Calculated properties

Task: estimate the GGA-PBEsol result for CuAl2B2 (P4/mbm, No. 127).
Answer: ΔE_f 0.07 eV/atom

Q: What does r²SCAN give for Sn5C (R-3m)?
A: The ΔE_f is 0.06 eV/atom.

Task: estimate the r²SCAN result for Na2V3O7 (C2/m, No. 12).
Answer: ΔE_f -2.48 eV/atom

Q: What does r²SCAN give for Al2NbO5 (P-1, No. 2)?
A: The ΔE_f is -3.04 eV/atom.

Q: What does r2SCAN+rVV10 give for Sc3AlTe6 (Cm, No. 8) (spin polarisation off)?
A: The ΔE_f is -1.22 eV/atom.

Q: What does r²SCAN give for Y2O3 (P6122, No. 178)?
A: The ΔE_f is -3.54 eV/atom.
Experiment gives Y2O3 (C) a formation enthalpy of -1905.3 kJ/mol (298 K).

Task: estimate the r2SCAN+U result for Nb2VO5 (P21, No. 4).
Answer: ΔE_f -2.71 eV/atom

Task: estimate the r²SCAN result for Au2RuO5 (P1, No. 1).
Answer: ΔE_f -0.36 eV/atom